Simulation summary

crystal & space group & theory & remark & result \\
\hline
BSc$_2$ & P$\bar{3}$m1 & r2SCAN & the magnetic order is undecided & largest atom-resolved magnetic moment 0.45 μB; saturation magnetisation μ_0M_s 0.00 T; Fermi-level spin polarization magnitude 0.00 %; E(lowest non-FM order) − E(FM) -3 meV per magnetic atom \\
AuFeSe$_3$Zn & Pca2$_1$ & r²SCAN+rVV10 & - & largest atom-resolved magnetic moment 3.49 μB; saturation magnetisation μ_0M_s 0.00 T; E(lowest non-FM order) − E(FM) -240 meV per magnetic atom \\
FeO$_5$ScZn$_2$ & Pmc2$_1$ & r²SCAN+U & - & largest atom-resolved magnetic moment 3.80 μB; saturation magnetisation μ_0M_s 0.00 T; E(lowest non-FM order) − E(FM) -168.1 meV per magnetic atom \\
Ga$_2$Ni$_9$Ta & P4/mmm & r2SCAN & the magnetic order is undecided & largest atom-resolved magnetic moment 0.23 μB; saturation magnetisation μ_0M_s 0.07 T; Fermi-level spin polarization magnitude 74 %; E(lowest non-FM order) − E(FM) 0.0 meV per magnetic atom \\